Task: estimate the TASK result for interstitial C near the nitrided SiO2/4H-SiC(11-20) interface (2.3 Å into the 4H-SiC from interface 2, bonded to 1 C + 1 N + 1 Si at charge +2, bonded to 4 Si at charge -1) (remark: one site in one model; the defect moves or rebonds away from this site; the same calculation in HSE06 missed its lab check).
Answer: transition level above valence band of 4H-SiC (+1/0) 0.89 eV